1. Fe3Co3Pt2 (Fmmm): r²SCAN (remark: doubtful: it relaxed to a cell whose proportions differ from the given one's by over 8%) net moment 1.96 μB per atom
2. Ba2RuFeSe6 (Fm-3m): r²SCAN net moment 0.76 μB per atom
3. PuSe2 (P4/nmm), +1% biaxial strain in the (001) plane: HSE net moment 1.65 μB per atom
4. FeNiP (P-62m), on the lattice of FeNiAs: TPSS net moment 0.72 μB per atom
5. UAu2 (Cmmm), +2% biaxial strain in the (001) plane: HSE net moment 0.00 μB per atom
6. GdMnTiSn2 (I-4m2): mBEEF (remark: not the ground state; doubtful) net moment 1.73 μB per atom
7. Mn2AlB2 MAB phase (Cmmm): r²SCAN net moment 0.18 μB per atom
8. UPdSb2 (P4/nmm): MS-PBEl net moment 0.00 μB per atom